Computed values

Compound & Method & Remark & Result \\
\hline
amorphous Ge30Si5S45Te20 & r2SCAN & a learned potential made the glass & low-frequency dielectric constant 12.3 \\
amorphous Zr0.51Ti0.32La0.17O1.915 & r²SCAN+rVV10 & a learned potential made the glass & gravimetric density 5.240 g/cm3; E-modulus 120 GPa; mean cation coordination number 6.40; mean bond length 2.161 Å; energy of formation -3.59 eV atom⁻¹ \\
amorphous Si0.51B0.37P0.12O1.875 & r²SCAN with HSE06's shift & a learned potential made the glass & calculated Tauc band gap 7.90 eV; index of refraction at 633 nm 1.471 \\
amorphous Zr0.54Ti0.2Nb0.16La0.1O2.03 & r2SCAN & a learned potential made the glass & low-frequency dielectric constant 24.8 \\
amorphous B60N40 at 2.518 g/cm³ & r²SCAN with HSE06's shift & a learned potential made the glass; this method failed a lab check: refractive index & index of refraction at 633 nm 2.533 \\
amorphous zirconium lanthanum oxynitride (La/(Zr+La) = 0.1, N/(N+O) = 0.5) & r²SCAN+rVV10 & a learned potential made the glass & gravimetric density 5.671 g/cm3; E-modulus 138 GPa; mean cation coordination number 5.92; mean bond length 2.203 Å; energy of formation -2.63 eV atom⁻¹ \\
amorphous Al0.91Hf0.09O1.54 & r²SCAN+rVV10 & a learned potential made the glass & gravimetric density 3.894 g/cm3; E-modulus 153 GPa; mean cation coordination number 4.73; mean bond length 1.845 Å; energy of formation -3.27 eV atom⁻¹ \\
amorphous Ge0.11As0.29Te0.25Se0.35 & r²SCAN with HSE06's shift & a learned potential made the glass; this method failed a lab check: Tauc gap, between like materials & calculated Tauc band gap 1.13 eV \\
amorphous As0.5Sb0.12P0.08Te0.3 & r2SCAN & a learned potential made the glass & low-frequency dielectric constant 27.0 \\
amorphous silicon aluminum oxynitride (Al/(Si+Al) = 0.39, N/(N+O) = 0.5) & r²SCAN with HSE06's shift & a learned potential made the glass & calculated Tauc band gap 5.10 eV; index of refraction at 633 nm 1.814 \\
amorphous As–Sb–Se (20 at.% As, 20 at.% Sb and 60 at.% Se) & r²SCAN with HSE06's shift & a learned potential made the glass; this method failed a lab check: Tauc gap, between like materials & calculated Tauc band gap 1.49 eV \\
amorphous Si0.5Bi0.39Hf0.11O1.805 & r²SCAN with HSE06's shift & a learned potential made the glass & calculated Tauc band gap 4.36 eV; index of refraction at 633 nm 1.929 \\
amorphous Hf0.48Nb0.22La0.2Ba0.1O1.91 & r2SCAN & a learned potential made the glass & low-frequency dielectric constant 19.6 \\
Ni0.4Fe0.36B0.17C0.07 glass & r2SCAN & a learned potential made the glass & gravimetric density 7.721 g/cm3; mean coordination number ⟨r⟩ 11.7; mean bond length 2.408 Å; energy of formation 0.0412 eV atom⁻¹ \\
amorphous Si0.37As0.06Se0.57 & r²SCAN with HSE06's shift & a learned potential made the glass & index of refraction at 1550 nm 2.254 \\
amorphous Ge18Si6Se45.6Te30.4 & r²SCAN+D3 & a learned potential made the glass & calculated band gap (tail states excluded) 1.41 eV \\